First-principles data

r2SCAN run on Ba2TmCu3O6 in P4/mmm, (101) face, CuO-terminated, with Ba beneath finished: E_vac − EF = 3.52 eV
r2SCAN run on TaCr2 in Fd-3m, (110) surface, ending in Cr over TaCr finished: E_vac − EF = 4.18 eV
r2SCAN run on V2MoFe in Fm-3m, (111) face, Fe-terminated, with V beneath finished: E_vac − EF = 4.16 eV
r2SCAN run on La3Ga2Sn3 in Cmcm, (110) face, Sn-terminated, with La beneath finished: E_vac − EF = 3.73 eV
r2SCAN+rVV10 run on Sb8S9 in R-3m, (0001) surface, ending in Sb over Sb finished: E_vac − EF = 4.70 eV
r2SCAN run on cubic Ti3Sb, (100) face, Ti-terminated, with Ti2Sb beneath finished: E_vac − EF = 3.11 eV
r2SCAN run on Hf3Pd4P3 in Pnma, (101) face, Pd-terminated, with P, Pd, Hf, HfP, HfPd (out of HfPd2) and P beneath finished: E_vac − EF = 4.10 eV
r2SCAN run on Gd2AlGe2 in C2/c, (100) surface, ending in half a plane of Al over Ge finished: E_vac − EF = 3.92 eV
r2SCAN run on Ti5Ga4 in P63/mcm, (0001) surface, ending in Ti3Ga3 over Ti2Ga finished: E_vac − EF = 4.16 eV
r2SCAN run on Ti4AlC3 in P6_3/mmc, (0001) face, Ti-terminated, with C beneath finished: E_vac − EF = 4.72 eV
r2SCAN run on Ru2NbAl in Fm-3m, (111) face, Ru-terminated, with Nb beneath finished: E_vac − EF = 4.44 eV
r2SCAN run on CrB-type LaGa in Cmcm, (001) surface, ending in LaGa over LaGa finished: E_vac − EF = 2.81 eV
r2SCAN run on coldwellite (Pd3Ag2S), (110) face, terminated by half a layer of Pd2S2, with Pd beneath finished: E_vac − EF = 4.97 eV
r2SCAN run on ScRu2Al in P4/mmm, (001) face, terminated by half a layer of Ru, with ScAl beneath finished: E_vac − EF = 4.23 eV
r2SCAN run on NbAu2 in P6/mmm, (10-11) surface, ending in Au over Nb finished: E_vac − EF = 4.71 eV
r2SCAN run on NpOs2 in Fd-3m, (111) face, terminated by half a layer of Np, with 3 Os beneath finished: E_vac − EF = 3.40 eV
r2SCAN run on V3Sn in Pm-3n, (110) face, terminated by 2 V, with V beneath finished: E_vac − EF = 3.89 eV
r2SCAN run on Y4Pd3Si in Pmm2, (011) face, Y-terminated, with Pd and Pd beneath finished: E_vac − EF = 3.56 eV
r2SCAN run on Co5Ga3 in Cmmm, (001) surface, ending in Co3Ga over Co2Ga2 finished: E_vac − EF = 4.60 eV
r2SCAN run on YMgIn in P-62m, (11-21) surface, ending in 2 In over 2 Y finished: E_vac − EF = 3.96 eV
r2SCAN run on Y8CoIn3 in P6_3mc, (10-11) face, terminated by 2 In, with 2 Y beneath finished: E_vac − EF = 3.52 eV
r2SCAN run on Cr3B2 in P4/mbm, (110) surface, ending in Cr over 2 Cr finished: E_vac − EF = 4.97 eV
r2SCAN run on YFe2Si2 in I4/mmm, (001) face, Si-terminated, with 2 Fe beneath finished: E_vac − EF = 4.60 eV
r2SCAN run on FeCo3 in P4/mmm, (001) surface, ending in Co over Co and Fe finished: E_vac − EF = 4.01 eV